Simulation summary

At the rVV10 level, monoclinic VTiZrTe6 [Cm] (remark: not the ground state) shows an enthalpy of formation of -0.54 eV atom⁻¹.

According to r2SCAN meta-GGA, tetragonal SnAuCo [I4/mmm] has an enthalpy of formation of 0.15 eV atom⁻¹.

At the MS-B86bl level, Al2ZnO4 spinel (remark: doubtful: it includes the strain energy of another functional's geometry) shows an enthalpy of formation of -2.53 eV atom⁻¹. As measured, it has a formation enthalpy of -2071 kJ/mol (298 K).

At the GGA-PBEsol level, corundum-type Ta2Mg4O9 [P-3c1] (P-3c1 ordering, 50% unlike pairs) shows an enthalpy of formation of -2.93 eV atom⁻¹.

At the rVV10 level, cubic NbFeF6 [Fm-3m] shows an enthalpy of formation of -2.71 eV atom⁻¹.

At the DFT-LDA level, Fe3Ni [Cmmm] (remark: doubtful: it includes the strain energy of another functional's geometry) shows an enthalpy of formation of 0.04 eV atom⁻¹.

At the GGA-PBEsol level, rhombohedral Cu3WTi3 [R3m] shows an enthalpy of formation of 0.14 eV atom⁻¹.

At the LAK level, rhombohedral RuRbO3 [R-3m] (remark: doubtful: it includes the strain energy of another functional's geometry) shows an enthalpy of formation of -1.45 eV atom⁻¹.